Calculated properties

- Ag2Au8Cr(001) surface (space group P-1), 22.7-Å-thick slab: optPBE-vdW (remark: not the ground state) D(E) averaged from about 0.2 eV below to about 0.2 eV above E_F 0.344 states/eV per atom, near-E_F spin polarization 15.23 %, largest atomic spin magnetic moment 3.591 μ_B